Calculated properties

| Compound | Space group | Method | C11 [GPa] | C12 [GPa] | C13 [GPa] | C33 [GPa] | C44 [GPa] | C14 [GPa] |
|---|---|---|---|---|---|---|---|---|
| VW2Mo2 | R-3m | r2SCAN | 440 | 188 | 205 | 415 | 142 | 25.2 |